When N2H4 adsorbed on Si0.5Ge0.5(100), with OH on each dimer's Si and H on its Ge, on alternate sides of the row (coverage 0.82 per nm², intact) is calculated with rev-vdW-DF2//r2SCAN+rVV10 (remark: not checked against measurements; one random arrangement of the alloy), the energy of adsorption, negative when adsorption is favorable is -0.77 eV. When BH2Cl(ads) on Mo(110) is calculated with optB88-vdW//rev-vdW-DF2 (remark: the same calculation in rev-vdW-DF2 missed its lab check), the E_ad (negative = bound) is -2.60 eV and the energy of formation from BH3(g), HCl(g) and H2(g) is -3.56 eV. We ran RPBE-D3//r2SCAN+rVV10 on CO2 on clean α-Al2O3(0001) (coverage 0.73 per nm², intact) and found that its energy of adsorption, negative when adsorption is favorable is -1.06 eV. When CF2 adsorbed on the α-quartz SiO2 (0001) surface (9.7 geminal silanols nm⁻²) (coverage 0.70 per nm², intact) is calculated with RPA@PBEsol//r2SCAN+rVV10 (remark: not checked against measurements; at best metastable, as a reacted form is lower in r2SCAN+rVV10), the energy of adsorption, negative when adsorption is favorable is -0.08 eV. We ran RPBE on BH3/(2×2)-O/Ru(0001) with a quarter monolayer of hcp-site O (coverage 0.99 per nm², intact) (remark: not checked against measurements; counts from the monomer, though the vapour can be largely dimers; at best metastable, as a reacted form is lower in r2SCAN+rVV10) and found that its energy of adsorption, negative when adsorption is favorable is -1.62 eV. We ran rev-vdW-DF2 on GeCl4 on NH-terminated TiN(111), with 1 ML NH in the next-layer N sites (coverage 1.08 per nm², intact) (remark: not checked against measurements; an idealized termination; at best metastable, as a reacted form is lower in r2SCAN+rVV10) and found that its energy of adsorption, negative when adsorption is favorable is -0.77 eV. When SiMe3Cl adsorbed on β-Si3N4(0001) with 6.0 NH2 and 6.0 NH per nm² (coverage 0.67 per nm², intact) is calculated with ωB97M-V//r2SCAN+rVV10 (remark: not checked against measurements), the energy of adsorption, negative when adsorption is favorable is -0.47 eV. When CH4 adsorbed on bare Pt(111) (coverage 0.94 per nm², intact) is calculated with rev-vdW-DF2 (remark: the same calculation in r2SCAN+rVV10 missed its lab check), the energy of adsorption, negative when adsorption is favorable is -0.15 eV. We ran rev-vdW-DF2//r2SCAN+rVV10 on AsH3 adsorbed on Si(100)-(2×1), with one OH and one H on each dimer, and every OH on the same side of the row (coverage 0.85 per nm², intact) (remark: not checked against measurements) and found that its energy of adsorption, negative when adsorption is favorable is -0.27 eV. We ran ωB97M-V//r2SCAN+rVV10 on SiH2Cl2 adsorbed on chlorinated rutile TiO2(110), with 2.6 terminal Cl and 2.6 bridging Cl per nm² (coverage 0.87 per nm², intact) (remark: not checked against measurements; depends on the slab's thickness; at best metastable, as a reacted form is lower in r2SCAN+rVV10) and found that its energy of adsorption, negative when adsorption is favorable is -0.82 eV. When the AlH2(acac) surface species on the (111) facet of Ni (acac: acetylacetonate) is calculated with r2SCAN+rVV10//rev-vdW-DF2 (remark: the same calculation in rev-vdW-DF2 missed its lab check; a bond is so stretched that an adsorbate may be little more than its pieces; a pose with a barely broken bond is lower; some starts fell apart, so it may be short-lived), the E_ad (negative = bound) is -2.49 eV and the formation energy (reference phases: Al(s), CH4(g), H2O(g), H2(g)) is 2.44 eV. We ran r2SCAN+rVV10//rev-vdW-DF2 on Al(hfac)(CH3)2 adsorbed on Al-terminated θ-CuAl2(001) (hfac: hexafluoroacetylacetonate) (remark: the same calculation in rev-vdW-DF2 missed its lab check) and found that its E_ad (negative = bound) is -2.61 eV and its ΔE_form, energy zero set by solid Al and CH4, H2O, HF and H2 gases is 7.35 eV. When 3-hexyne adsorbed on bare RuO2(110) (coverage 0.85 per nm², intact) is calculated with rev-vdW-DF2 (remark: the same calculation in r2SCAN+rVV10 missed its lab check), the energy of adsorption, negative when adsorption is favorable is -2.58 eV. We ran RPBE//rev-vdW-DF2 on CoI2 surface species on a CoSi2(111) slab with silicon termination (remark: the same calculation in rev-vdW-DF2 missed its lab check) and found that its E_ad (negative = bound) is -2.62 eV and its ΔE_f (vs. Co(s), HI(g), H2(g)) is -2.13 eV. When F adatom on Ir(111) already carrying 3.9 CO species/nm² (1.03 nm² cell) is calculated with RPBE//rev-vdW-DF2 (remark: the same calculation in rev-vdW-DF2 missed its lab check on clean surfaces), the E_ad (negative = bound) is -3.09 eV and the ΔΔE_ads vs. clean surface (positive = weaker binding) is 0.10 eV. When SiH2I2 adsorbed on bare NiAl(110) (coverage 1.08 per nm², intact) is calculated with rev-vdW-DF2 (remark: the same calculation in r2SCAN+rVV10 missed its lab check; partly dissociated, with a bond stretched by over 18%), the energy of adsorption, negative when adsorption is favorable is -1.92 eV. We ran r2SCAN+rVV10 on TiI4 adsorbed on amorphous HfO2 with 6.7 OH per nm² (coverage 0.84 per nm², intact) (remark: not checked against measurements; one small patch, and a learned potential made the glass) and found that its energy of adsorption, negative when adsorption is favorable is -2.18 eV. We ran rev-vdW-DF2 on HfCl4 on unpassivated, bare Co(0001) (coverage 1.19 per nm², intact) (remark: the same calculation in r2SCAN+rVV10 missed its lab check) and found that its energy of adsorption, negative when adsorption is favorable is -1.90 eV. We ran HSE06-D3//r2SCAN+rVV10 on HF adsorption on fluorinated rutile-phase SnO2(110) (4.7 F_t and 4.7 F_br per nm²) (coverage 0.78 per nm², intact) (remark: not checked against measurements; depends on the slab's thickness) and found that its energy of adsorption, negative when adsorption is favorable is -0.37 eV. When HfCp(NMe2)3 adsorbed on 4H-SiC(0001), with one OH on each top Si atom (coverage 1.02 per nm², intact) is calculated with rev-vdW-DF2//r2SCAN+rVV10 (remark: not checked against measurements; an idealized termination), the energy of adsorption, negative when adsorption is favorable is -0.64 eV. When SiFI3* on mixed Ru/Si-terminated RuSi(110) (CsCl structure) is calculated with optB88-vdW//rev-vdW-DF2 (remark: the same calculation in rev-vdW-DF2 missed its lab check; some starts fell apart, so it may be short-lived), the E_ad (negative = bound) is -1.13 eV and the formation energy ΔE_f with respect to gaseous HF, SiH4, HI and H2 is -4.40 eV. We ran rev-vdW-DF2//r2SCAN+rVV10 on PH3 on fluorinated m-ZrO2(-111), surface F density 18.0 × 10¹⁴ cm⁻² (coverage 0.75 per nm², intact) (remark: not checked against measurements; the surface is metastable, as it has a lower form; a bond of the surface opens) and found that its energy of adsorption, negative when adsorption is favorable is -0.55 eV. When WF6 on the pristine bixbyite Y2O3 (111) surface (coverage 0.52 per nm², intact) is calculated with rev-vdW-DF2//r2SCAN+rVV10 (remark: not checked against measurements), the energy of adsorption, negative when adsorption is favorable is -2.74 eV. We ran r2SCAN+rVV10 on SiMe2(NMe2)2 adsorbed on bare C54-TiSi2(001) (coverage 0.64 per nm², intact) (remark: not checked against measurements; the thin slab distorts; the surface is metastable, as it has a lower form) and found that its energy of adsorption, negative when adsorption is favorable is -1.28 eV. We ran rev-vdW-DF2 on PCl3 on unpassivated, bare Rh(111) (coverage 1.01 per nm², intact) (remark: the same calculation in r2SCAN+rVV10 missed its lab check; at best metastable, as a reacted form is lower in r2SCAN+rVV10) and found that its energy of adsorption, negative when adsorption is favorable is -1.98 eV. We ran HSE06-D3//r2SCAN+rVV10 on Hf(NMe2)4 adsorbed on diamond(100)-(2×1), with one H on each dimer atom (coverage 0.99 per nm², intact) (remark: not checked against measurements) and found that its energy of adsorption, negative when adsorption is favorable is -0.78 eV. We ran RPBE//rev-vdW-DF2 on MoOI adsorbate on the silicon-terminated (112) face of tetragonal-phase MoSi2 (remark: the same calculation in rev-vdW-DF2 missed its lab check) and found that its E_ad (negative = bound) is -4.68 eV and its formation energy (reference phases: Mo(s), HI(g), H2O(g), H2(g)) is -1.97 eV. When aniline adsorbed on bare MgO(100) (coverage 0.71 per nm², intact) is calculated with rev-vdW-DF2//r2SCAN+rVV10, the energy of adsorption, negative when adsorption is favorable is -0.76 eV. When ZrBr4 adsorbed on Si-terminated ZrSi2(021) (axes c < a < b) is calculated with rev-vdW-DF2 (remark: this method missed its lab check), the E_ad (negative = bound) is -1.75 eV and the ΔE_f (vs. Zr(s), HBr(g), H2(g)) is -7.29 eV. When H2 adsorbed on hydroxylated β-Ga2O3(010), with 5.8 terminal OH and 5.8 bridging OH per nm² (coverage 0.73 per nm², intact) is calculated with rev-vdW-DF2//r2SCAN+rVV10 (remark: not checked against measurements), the energy of adsorption, negative when adsorption is favorable is -0.08 eV.